First-principles data

tetragonal As4CdSi2Zn (I-4) | r2SCAN | a: 5.753 Å | unit cell dimension c: 10.97 Å | ρ: 4.880 g/cm^3 | mean NN distance: 2.409 Å | average distance d_avg from Si to the 4 nearest atoms: 2.368 Å
rhombohedral B4Ni (R-3m) | r2SCAN | a: 2.903 Å | unit cell dimension c: 14.95 Å | ρ: 4.653 g/cm^3 | mean NN distance: 1.754 Å | shortest interatomic distance: 1.676 Å
monoclinic Lu2O7Si2 (C2/m), Sc-on-Lu substitution, dopant: Sc, 10% | HSE06 | a: 6.738 Å | b-axis length: 8.833 Å | unit cell dimension c: 4.725 Å | average of the 6 shortest interatomic distances from the doping site: 2.140 Å | ΔV/V (per-atom volumes): -0.980 %
monoclinic IInTe (C2/m), S-on-I substitution, 1 out of 12 | r2SCAN+D3(BJ) | a: 15.85 Å | b-axis length: 4.384 Å | unit cell dimension c: 7.573 Å | ⟨dNN⟩ at the dopant site: 2.402 Å | ΔV/V (per-atom volumes): -0.882 %